Simulation summary

compound & symmetry & case & functional & remark & substitutional energy [eV] \\
\hline
SnGe4SeTe4 & Cm & substitutional I impurity at the Te site (site 4 of 4), substituted fraction x = 1/12 & rVV10 & - & 0.19 \\
ZrSiC2 & P3m1 & substitutional Sc impurity at the Zr site (site 1 of 2), substituted fraction x = 1/8 & PBE & - & 0.81 \\
ScTaFe2 & Fm-3m & substitutional Mn impurity at the Fe site, substituted fraction x = 1/16 & PET-OMat-S (machine-learned potential) & - & 0.17 \\
cubic GaN & - & substitutional O impurity at the N site, substituted fraction x = 1/16 & r²SCAN+D3(BJ) & doubtful: it includes the strain energy of another functional's geometry & -0.72 \\
antiperovskite Sr3PbO & Pm-3m & Cl substituting for O, 1 in 7 & SevenNet-0+D3(BJ) (machine-learned potential) & - & 2.21 \\
Zn3In2S6 & P3m1 & Li substituting for Zn (site 3 of 3), 1 in 9 & r²SCAN+D3(BJ) & - & -1.09 \\
cubic Laves phase HfW2 & - & substitutional Zr impurity at the Hf site, substituted fraction x = 1/8 & PBEsol & - & 0.06 \\
NbMoSe2Te2 & P3m1 & Fe substituting for Mo, 1 in 4 & rev-vdW-DF2 & - & 1.62 \\
SnBiSbTe4 & - & substitutional In impurity at the Sn site in a sheet, substituted fraction x = 1/4 & PBE & - & 0.26 \\
NbW2MoS8 & P-6m2 & As substituting for S (site 1 of 4), 1 in 24 & PBE+D3(BJ) & - & 2.15 \\
sulvanite Cu3VS4 & P-43m & substitutional Ti impurity at the vanadium site, substituted fraction x = 1/4 & MACE-MPA-0 (machine-learned potential) & - & -0.74 \\
Pd2GeSi & Pmc2_1 & substitutional Ni impurity at the Si site, substituted fraction x = 1/8 & MACE-MPA-0 (machine-learned potential) & - & 0.95 \\
4H-SiC & P63mc & Sb substituting for Si (site 2 of 2), under +1.2% of biaxial strain in the (0001) plane, 1 in 16 & r2SCAN & doubtful: it includes the strain energy of another functional's geometry & 4.87 \\
RuIr3Ni2Si3 & P3m1 & substitutional Al impurity at the Ir site (next to 3 Ni, 1 Ru and 6 Si), substituted fraction x = 1/12 & PET-OMAD-S (machine-learned potential) & - & 0.76 \\
Sr2ZnMoO6 & I4/m & W substituting for Mo, 1 in 4 & r2SCAN & doubtful & -1.15 \\
Sc2InGa2N5 & R3m & substitutional Sn impurity at the Ga site (site 2 of 2), substituted fraction x = 1/8 & LDA & doubtful: it includes the strain energy of another functional's geometry & 1.94 \\